First-principles data

| Formula | Space group | System | Method | Change in net spin moment caused by a single vacancy [μ_B] |
|---|---|---|---|---|
| CaTaO2N | Pmc21 | neutral N vacancy | r2SCAN | 0.00 |
| BaVN₂ | #129 | Va_N (q = 0) | r2SCAN | 2.9 |
| CuInI4 | I-4 | neutral I vacancy | r²SCAN+rVV10 | 1 |
| BaZn2V2O8 | P-3 | neutral O vacancy | r²SCAN+U | 0.00 |
| Sr₂PdCu | #11 | Va_Sr (q = 0) | r²SCAN+rVV10 | 0.00 |
| Na3SbTe3 | P213 | neutral Sb vacancy | r²SCAN+rVV10 | 1 |
| Ba₂P₂Se₆ | #14 | Va_Ba (q = 0) | r2SCAN | 1.79 |
| LaCu₃Ni₄O₁₂ | #204 | Va_O (q = 0) | r2SCAN | 0.00 |